crystal; theory; remark; result
ScNi2Ga contact to Si (110); r²SCAN with HSE06 band edges; this method failed its lab check; "electron barrier 0.36 eV; hole barrier 0.76 eV"
Be5Au contact to GaP (110); r²SCAN with HSE06 band edges; this method failed its lab check; "electron barrier 1.33 eV; hole barrier 0.90 eV"
InSb/CdMgTe (Cd fraction 0.0625) heterostructure grown on InSb(110); HSE06 + spin-orbit coupling; -; "hole barrier from the first layer into the second 1.443 eV; calculated first layer's gap 0.077 eV; calculated second layer's gap 2.736 eV"
MoAl5 contact to Ge (100); r2SCAN; -; interface energy 1.15 J/m²